{"compound": "Cs2CrCl5", "space_group": "P4/mmm, No. 123", "method": "r2SCAN+U", "formation energy [eV/atom]": -1.89}
{"compound": "K3O(NO3)", "space_group": "R3m, No. 160", "method": "hybrid DFT (HSE06)", "calculated band gap [eV]": 1.03}